DFT results

RuNb₅ [P4/mmm], neutral Ru-site vacancy (VRu), in the niobium-rich limit, using a cell of 24 atoms | PBEsol | E_form: 2.30 eV
chalcopyrite InCuS₂ [I4̄2d], P on the S site (PS), 1 out of 16 | r2SCAN | a-axis length: 5.510 angstrom | c-axis length: 11.19 angstrom | mean distance between the dopant and its 4 nearest neighbours: 2.355 angstrom | relative change in volume per atom: 0.096 %
ordered Cu₂SnTe₂.₅S₀.₅ [P1] | LDA | theoretical band gap: 0.00 eV
Sn₂Zn₃Au₂ [P6₃/mmc], In on the Sn site (InSn), 1 out of 12 | r2SCAN | substitutional energy: -0.50 eV